Computed values

## AlInSb2 [R3m], Cd_Al, substituted fraction x = 1/7
LDA results
energy of substitution: 0.55 eV

## Al2GaInN4 [Pm], Si_Ga, substituted fraction x = 1/4
PBEsol results
energy of substitution: -0.41 eV

## Si4GeC3 [P-43m], P_Ge, substituted fraction x = 1/4
MACE-MPA-0 (machine-learned potential) results
energy of substitution: -1.10 eV

## Rh [Fm-3m], Cd_Rh, substituted fraction x = 1/27
PBEsol results
energy of substitution: 0.73 eV